Calculated properties

CsTlMg2Cl6 (P-6m2) / GGA-PBE (remark: doubtful: it includes the strain energy of another functional's geometry) / energy of mixing ΔE_mix (reference states: CsMgCl3 and TlMgCl3, both in space group P63/mmc): 4.041 meV/atom